| Formula | Case | Method | Remark | Result |
|---|---|---|---|---|
| crystalline BP (F-43m) containing 6.25 Be_B impurities per hundred B sites (2.7×10²¹ cm⁻³) | neutral dopant in a -43m configuration, repeated periodically, cell clamped at the dopant-free r2SCAN lattice | r2SCAN | not checked against measurements | average bond length around Be 2.046 Å; deviation of the beryllium position from the ideal site 0.00 Å; average nearest-neighbor distance of the replaced atom in the undoped crystal 1.964 Å |
| amorphous InGaO_x (In/Ga = 2/1) | O atom (neighbours In at 2.11 Å (which has 6 O), In at 2.13 Å (5 O), In at 2.23 Å (5 O), In at 2.25 Å (6 O)), pristine, quenched model 5 | r2SCAN ΔSCF | not checked against measurements; a learned potential made the glass | core-electron binding energy shift ΔCEBE of O 1s from the O mean in the defect-free film -0.01 eV |